Simulation summary

TlMnNpSe₃ (P2₁/m, #11) was studied in r2SCAN+rVV10, where its E above hull equals 33 meV atom⁻¹, its cohesion energy equals 4.33 eV per atom, its mass per unit volume equals 6.92 g/cc and its DFT+SOC formation energy equals -1.131 eV per atom.